At the revPBE level, Fe2Sn [Cmmm, no. 65] shows a net moment of 0.00 μB per atom.
According to GGA-PBEsol, Sn3Ge4Si5 [P3m1, no. 156] has a lattice constant a of 4.074 Å, a lattice constant c of 20.26 Å, a density of 4.489 g/cm³, a mean distance to the nearest neighbour of 2.459 Å, a shortest distance from Si to its first shell of neighbours of 2.371 Å and a longest distance from Si to its first shell of neighbours of 2.536 Å.